Computed values

[optB86b-vdW on r²SCAN geometries] Ta4N5 (I4/m), Mn migration by the interstitial mechanism: Mn magnetic moment in the lowest-energy configuration = 3.53 μ_B
[ωB97M-V/SMD//B3LYP-D4] second intermediate in the aqueous cleavage of the Si-N bond of Si(OH)2F-NHSiH3 (a cluster model of silicon nitride) by OH⁻ with N(CH3)4⁺, 3 further explicit waters, etchant at 1 mol/L, its parts already together, associative path; at this point: adduct: Si-N Wiberg bond order (bond to the leaving group) = 0.39, IAO-derived charge of the silicon center = 1.88 e, IAO atomic charge on the departing N atom = -0.96 e
[r²SCAN] amorphous indium gallium oxide with an atomic In:Ga ratio of 1:1, O atom (bonded to 3 Ga; 2.76 Å from the defect) at interstitial H (charge -1; as H on metal; nearest metals In at 1.8 Å, In at 2.1 Å, In at 3.1 Å, Ga at 3.3 Å and Ga at 3.3 Å) (remark: not checked against measurements; a learned potential made the glass; usually not the lowest form at this charge; includes a lasting rearrangement of the glass; without the cell's charged background, about 0.2 eV higher per unit of positive charge; with the core hole its sign may differ): O 1s binding energy shift in the initial-state approximation, relative to the O mean in the pristine film = 0.05 eV, initial-state O 1s core-level binding energy shift relative to the same atom in the defect-free structure = -0.06 eV
[optB88-vdW//rev-vdW-DF2] bond scission in Ta(CH3)3Cl2* to give Ta(CH3)2Cl2* and CH3* on Al-terminated Al3Ta(110) with a pre-existing Ta adlayer of 17.9 atoms per nm², slab area 1.4 × 10⁻¹⁴ cm² per cell (remark: the same calculation in rev-vdW-DF2 missed its lab check on clean surfaces' barriers; it binds differently on the clean surface; DFT didn't follow the whole path; the clean surface's value is doubtful; further bonds break past the saddle): change in apparent activation energy relative to the clean surface, both measured from the gas phase = -4.70 eV
[harmonic transition-state theory on rev-vdW-DF2] the reaction SiHF3* → SiF3* + H* on Co/Si-terminated CoSi2(110) (remark: this method missed its lab check on barriers; it probably has a faster way to split): log10 of the rate constant of the forward reaction in s⁻¹ at 200 °C = 6.7, log10 of the rate constant of the forward reaction in s⁻¹ at 300 °C = 7.6, log10 of the rate constant of the forward reaction in s⁻¹ at 400 °C = 8.2, log10 of the site-normalized backward rate constant in s⁻¹ at unit coverages, 300 °C = 1.9, log10 of the reaction probability per gas-surface collision at 300 °C = -5.9
[RPBE//r²SCAN+rVV10] OH-terminated a-HfO2, 6.7 OH/nm², etch step *Hf + *OH + HF(g) + NH3(g) → *Hf-F + H2O(g) + NH3(g) (HF turning OH into H2O, with NH3 as the proton's relay), periodic surface cell, 1.19 nm² in area (remark: not checked against measurements; one patch of a glass that a learned potential made; the product is barely a minimum): energy of reaction from the isolated reactants to the adsorbed products, without desorption = -1.02 eV
[r²SCAN+rVV10] o-HfO2 (Pca2_1) anion-doped with Se on 1.56% of the anion sublattice, free of stress, Hf32O63Se per cell, coherent 180° polarization switching through the tetragonal (t) phase (remark: the tetragonal structure is no minimum here, so the path may pass by others): mean anion shift relative to the cation sublattice = 0.603 angstrom, average effective charge carried by an anion during switching = -1.94 e
[DD-PBE0 on HSE06 geometries] anatase (TiO2), Y_Ti–Y_Ti, charge -1, spin 1/2, about C1 symmetry, nucleus: O with 3 Ti at 1.91 to 1.99 Å, 2.6 Å from the atom with the most spin (remark: the sign means little, as η is near 1): electric quadrupole interaction constant eQV_zz/h of O-17 = 1.14 MHz
[r²SCAN ΔSCF on r²SCAN+rVV10 geometries] bare (010)-oriented β-Ga2O3 surface, O atom (in ClMoO2; bonded to Mo, and to Ga of the surface) of reacted MoO2Cl2 (split into ClMoO2 (on Ga and O) and Cl (on Ga)), adsorbed at an areal density of 0.73/nm² (remark: its lab check passed, but had no case like this; the surface is metastable, as it has a lower form; other products may be lower): O 1s core-level binding energy (CLBE, from the surface's pre-adsorption vacuum level, aligned to one measured peak) = 537.00 eV, EB(O 1s) − EB(substrate O 1s) = 0.65 eV, O 1s CLS in the initial-state approximation, relative to the substrate peak = 1.05 eV, final-state (screening) contribution to the O 1s binding energy shift from the substrate line = -0.40 eV
[r²SCAN ΔSCF on r²SCAN+rVV10 geometries] O(2×2)/Ru(0001) surface with hcp-site O at 1/4 ML coverage, O atom (bonded to S, and to Ru of the surface) of intact adsorbed SO2, adsorbed at an areal density of 0.99/nm² (remark: not checked against measurements): ΔBE(O 1s) vs. O bonded to S in SO2(g) (adsorbate-free surface work function Φ added) = -4.35 eV, O 1s BE shift, initial-state part (adsorbate-free surface WF added, reference: O bonded to S in gas-phase SO2) = -0.46 eV, O 1s BE shift due to final-state effects, referenced to O bound to S in SO2 vapor (WF of the adsorbate-free surface added to the BE) = -3.89 eV
[rev-vdW-DF2] atom of chlorine bound to the silicon-terminated (10-12) face of NbSi2 already covered with 13.7 fluorine atoms per square nanometer, slab area 1.53 × 10⁻¹⁴ cm² per cell (remark: the surface itself rearranges; may include a further rebuilding of the surface): minimum bond length from adsorbed-species chlorine to surface silicon = 2.17 angstrom
[r²SCAN+rVV10 on rev-vdW-DF2 geometries] unfunctionalized NiAl(110), ordered monolayer of the carboxylic acid C8H8O2 (R-COOH → RCOO* + ½ H2, R = benzyl), 4.33 × 10¹⁴ molecules/cm², 2 per cell (remark: not checked against measurements): reaction energy per molecule relative to the uncoated surface and gas-phase molecules (negative = favorable) = -1.92 eV, Φ_bare = 4.86 eV
[r²SCAN] initially bare cubic TaN(100), then modified (added O: 5.2 per nm²), recoil ejection of O from the surface, PKA: outermost O with 2 O–Ta bonds to the surface, direction: outward normal, cell: 0.77 nm², temperature: 0 K (remark: not checked against measurements; r2SCAN probably overstates the slab's magnetism): energy required to fully detach neutral O without re-optimisation of any atomic positions = 8.06 eV
[HSEsol] rhombohedral perovskite LaAlO3, Sr_La, most stable configuration of each charge state (remark: rough, as the host's stress is far from linear; not checked against measurements): pressure coefficient of ε(0/-1) − EV = 0 meV/GPa, pressure coefficient of the depth of the (0/-1) charge transition level below the conduction band edge = -11 meV/GPa
[r²SCAN molecular dynamics] rearranged form of bare β-Si3N4(0001), one impact of a neutral 50 eV Ar atom, incident along the normal, on a line that passes 1.78 Å from N 0.8 Å below the top and 0.46 Å from Si 1.9 Å below the top, slab at 0 K (remark: one trajectory, not a mean): final kinetic energy of the remaining atoms after 298 fs = 7.23 eV, increase in potential energy at the end of the 298 fs run = 8.97 eV, energy dissipated by the damping representing the surrounding solid by the end of the 298 fs run = 30.91 eV
[r²SCAN] h-BN (P6_3/mmc), C_B–Va_B, at the experimental lattice parameters, charge state -2: net atomic charge from Bader analysis for one N atom 1.5 Å from the center of the defect = -1.67 e, net atomic charge from Bader analysis for one N atom 1.7 Å from the center of the defect = -2.17 e, net atomic charge from Bader analysis for one N atom 1.9 Å from the center of the defect = -2.11 e, net atomic charge from Bader analysis for one B atom 2.1 Å from the center of the defect = 2.21 e, net atomic charge from Bader analysis for one B atom 2.2 Å from the center of the defect = 2.22 e, net atomic charge from Bader analysis for one N atom 2.5 Å from the center of the defect = -2.20 e
[rev-vdW-DF2] α-cristobalite SiO2(101) with 4.9 single silanols per nm², band of the umbrella of CH3 bonded to N (4 modes per cell) at the reacting site after the step O-SiMe3* + ZrCp(NMe2)3 → O-Zr(C5H5)(NMe2)2* + SiMe3(NMe2) (earlier: SiMe3(NMe2) binds at O-H and loses NMe2 as HNMe2), 1.6 nm² cell (remark: not checked against measurements; the product may have lower forms): integrated IR absorption intensity per cell, polarised along the surface normal = 1.5 km/mol
[r²SCAN ΔSCF] amorphous gallium zinc oxide with an atomic Ga:Zn ratio of 2:1, O atom (neighbours Ga at 1.83 Å (which has 3 O), Zn at 1.90 Å (4 O), Zn at 1.97 Å (4 O); 1.8 Å from the defect) at an O vacancy with one H 3.5 Å away (charge -1; as H on metal; the missing O was bonded to 2 Ga and 1 Zn; the metals nearest to the vacant site are Ga at 1.3 Å, Ga at 1.8 Å, Zn at 2.1 Å, Ga at 3.2 Å and Ga at 3.5 Å) (remark: not checked against measurements; a learned potential made the glass; metals trap two of the electrons; without the cell's charged background, about 0.2 eV higher per unit of positive charge): O 1s XPS binding energy shift vs. the mean over O atoms in the defect-free film = -1.25 eV
[r²SCAN on r²SCAN+rVV10 geometries] bare GaN(10-10), Cl atom (bonded to Ga of the surface) of reacted AlCl3 (split into AlCl2 (on Ga and N) and Cl (on Ga)), coverage 1.01 per nm² (remark: other products may be lower): ground-state Bader charge of Cl = -0.63 e, final-state Bader charge of Cl, including the core-hole charge = 0.07 e, Bader electrons gained by the adsorbate upon core-hole creation (overestimates the charge transfer) = 0.27
[PBEsol ΔSCF on r²SCAN geometries] monoclinic ZrO2, C_O–Y_Zr, charge -1, on the O site with 4 Zr at 2.15 to 2.27 Å, atom: O with 2 Zr at 2.01 to 2.11 Å and 1 Y at 2.22 Å, 2.2 Å from the defect (remark: such values missed their lab check): ΔEB(O 1s) relative to the same site in the perfect lattice = -0.54 eV, ΔEB(O 1s) relative to the perfect-crystal O site average = -0.77 eV
[r²SCAN] V_O near the a-SiO2/β-Ga2O3(-201) interface, 3.0 Å into the amorphous SiO2 from interface 1, at a site bonded to 2 Si, Fermi level at the VBM of β-Ga2O3, against O2 molecules (remark: one site in one model; not checked against measurements): formation energy, charge state +1 = 4.74 eV, formation energy, charge state 0 = 5.54 eV
[transition-state theory with Eckart tunneling on r²SCAN-D4//ωB97X-D3(BJ)] silyl-transfer reaction YCl3 + Si2Cl6 → Y(SiCl3)Cl2 + SiCl4 in the gas phase (remark: not checked against measurements): log₁₀ of the rate coefficient in cm³ molecule⁻¹ s⁻¹ at 100 °C in the high-pressure limit = -24.4, log₁₀ of the rate coefficient in cm³ molecule⁻¹ s⁻¹ at 200 °C in the high-pressure limit = -22.5, log₁₀ of the rate coefficient in cm³ molecule⁻¹ s⁻¹ at 300 °C in the high-pressure limit = -21.2, log₁₀ of the rate coefficient in cm³ molecule⁻¹ s⁻¹ at 400 °C in the high-pressure limit = -20.3
[PBE0-D3(BJ)/SMD//B3LYP-D4] Si-N hydrolysis in Si(OSiH3)3-NHSiH3 (SiON cluster model, aqueous, NH3-assisted), associative attack at 1 molar etchant, with 3 more water molecules included explicitly (remark: this method missed its lab check): ΔG_TS4 relative to the sum of the isolated reactants (Si-N scission, T = 25 °C) = 34.7 kJ/mol, ΔG of the product complex vs. separated reactants (25 °C) = -8.4 kJ/mol
[optB88-vdW//PBE0-D3(BJ)] gas-phase reaction cyclo[C(CHCHO)CHCHCHCH] → cyclo[C(CHCO)CHCHCHCH] + H: ΔrH(298 K) = 297.2 kJ/mol
[PBE0-D3(BJ)//ωB97X-D3(BJ)] protonolysis reaction Al(CH3)2(NH2)(g) + NH3(g) → Al(CH3)(NH2)2(g) + CH4(g): ΔrH(298 K) = -86.1 kJ/mol
[binary-encounter-Bethe (BEB) theory on G0W0 levels//ωB97X-D3(BJ)] gaseous In(SiH3)2, name: bis(silyl)indium (remark: this method missed its lab check): maximum total EI cross section = 14.8 Å²
[HSE] cubic SrTiO3 (Pm-3m), Pd on Sr's site: most positive stable charge state = 2 e, minimum stable charge state = -2 e
[DD-RSH-CAM] cubic Mg3CdTe4 (P-43m), Hf_Mg, ordered alloy: emission linewidth at 300 K for electron capture by the +2 charge state = 0.27 eV
[r²SCAN on r²SCAN+rVV10 geometries] hydrogenated amorphous silicon carbonitride (SiCN:H) with 21% H (modelled as Si46N32C26H28), reaction Si-H + HCl → Si-Cl + H2 of one molecule with one Si-H bond, at one 1.49 Å bond picked as typical, with the attacked Si bonded to 1 H, 1 N and 2 C, and the leaving H to 1 Si (remark: barely checked against measurements; the glass is a bond-switching model; other bonds change too; this glass's gap and easiest reactions may be those of defects; probably about 0.2 eV too low, to judge by coupled cluster on molecules): reaction barrier measured from the free molecule and the empty glass = 1.60 eV, activation energy relative to the molecule's lowest-energy state next to the bond = 0.54 eV
[HSE] AlN, W_Al, charge -1, spin 2, about Cs symmetry, nucleus: Al with 4 N at 1.85 to 1.91 Å, 2.92 Å from the atom with the most spin, mean of 2 alike (remark: sensitive to the k-mesh; the isotropic part lacks core polarization): isotropic hyperfine parameter a for ²⁷Al = 4.25 MHz, ²⁷Al dipolar hyperfine coupling b (A∥ = a_iso + 2b) = 1.12 MHz
[HSE06 ΔSCF] Al2O3 on (0001) Al0.25Ga0.75N, Al atom (bonded to 3 N at 1.87 to 1.93 Å; 1.9 Å from the defect's centre; 3.5 Å into the Al0.25Ga0.75N from the interface at the Ga face (0001) of Al0.25Ga0.75N) at an N vacancy (charge 0; spin moment 1 μB; 4.0 Å into the Al0.25Ga0.75N from the interface at the Ga face (0001) of Al0.25Ga0.75N) in a stack (remark: atoms' shifts narrowly missed their lab check; one small model of the interface; the glass has partly ordered; the mean of any spin-split line; includes a move of the unpaired electrons, which photoemission may not show; the frozen core made Al's shifts 12% off in test molecules): Al 2p binding energy shift referenced to the average in the interior of defect-free Al0.25Ga0.75N = 0.12 eV
[r²SCAN] Sr-Nb co-doped Pbcn HfO2 (6.25 cat.% Sr, 12.5 cat.% Nb), zero pressure, one Hf26Nb4Sr2O64 SQS (remark: not checked against measurements): shortest axis of the pseudocubic unit cell = 4.937 angstrom, middle pseudocubic lattice parameter = 5.221 angstrom, length of the longest pseudocubic cell edge = 5.702 angstrom